DFT results

- trigonal Ir₉HgSn₈Bi₂ [P3̄m1]: r2SCAN meta-GGA theoretical density 12.84 g/cc, cohesive energy (E_coh) 4.93 eV atom⁻¹, DOS(E_F) 0.371 per eV per atom
- CaSnSe2 [I41/amd]: HSE06 hybrid DFT computed E_gap 0.53 eV